Crystal, System, Functional, Remark, Result
clean Ru(0001) surface, "reaction Ta(NMe2)5 → C10H29N5Ta* + H* (by C-H scission; Ta(NMe2)5 = pentakis(dimethylamido)tantalum) at a full inhibitor layer of (dimethylamino)trimethylsilane (bound by SiMe3(NMe2) → SiC5H14N* + ½ H2; 1.9 per nm²), less one molecule per cell,, simulation cell cross-section 1.57 nm²", r²SCAN+rVV10, -, reacting C-H distance at the transition state 1.69 Å; reacting H-Ru distance at the transition state 1.93 Å; reacting C-Ru distance at the transition state 3.08 Å
clean W(110) surface, "reaction HfCp(OMe)3 → C8H13HfO3* + H* (by C-H scission; HfCp(OMe)3 = (cyclopentadienyl)trimethoxohafnium) at a full inhibitor layer of butanethiol (bound by BuSH → C4H9* + S* + ½ H2; 2.7 per nm²), simulation cell cross-section 1.48 nm²", r²SCAN+rVV10, -, reacting C-H distance at the transition state 1.56 Å; reacting H-W distance at the transition state 1.81 Å; reacting C-W distance at the transition state 2.53 Å
bare Cu(111), "reaction Ru(EtCp)2 → C14H17Ru* + H* (by C-H scission; Ru(EtCp)2 = bis(ethylcyclopentadienyl)ruthenium) at a full inhibitor layer of pivalic acid (bound by tBuCOOH → C5H9O2* + ½ H2; 3.4 per nm²), 1.48 nm² cell", r²SCAN+rVV10, "an unconfirmed saddle; the inhibitors move aside, over an unknown barrier", reacting C-H distance at the transition state 1.86 Å; reacting H-Cu distance at the transition state 1.60 Å; reacting C-Cu distance at the transition state 2.20 Å